DFT results

| compound | symmetry | case | functional | remark | result |
|---|---|---|---|---|---|
| maldonite (Au2Bi) | - | neutral bismuth-on-gold antisite, 24-atom supercell, Bi-rich conditions | PET-MAD-S 1.6 (machine-learned potential) | - | formation enthalpy 0.9 eV |
| AuAg3 | P63/mmc | (0001) surface, 4.7 Å film | PET-MAD-S 1.6 (machine-learned potential) | - | surface energy per unit area 0.9 J/m2 |
| GaAlN2 | R3m | Mg substituting for Al, 1 in 7 | PBEsol | doubtful: the moment doesn't fit the electron count, so bands are partly filled on this k-mesh | net μ_spin per cell 0.759 μB; largest local magnetic moment (spin contribution) 0.088 μB |
| VSnS4 | #12 | - | rVV10 | - | average volume per atom 21 Å³/atom |
| Ca2CdC3N6 | #12 | - | PBEsol | - | average volume per atom 14 Å³/atom |
| GaSiGe2 | #1 | neutral gallium-site vacancy (next to 3 Ga, 4 Ge and 3 Si), 32-atom supercell | LDA | - | density of states within about 0.4 eV of the Fermi energy 0.380 states/eV per atom |
| GaAl2P3 | #156 | neutral phosphorus-on-gallium antisite, 24-atom supercell | HSE06 | doubtful: the run may have ended in a false, metastable or unconverged electronic or spin state | net μ_spin per cell 0.039 μB; largest local magnetic moment (spin contribution) 0.001 μB |
| TaW | Cmme | (110) surface, 5.2 Å film | EAM (force field) | - | surface energy per unit area 2.6 J/m2 |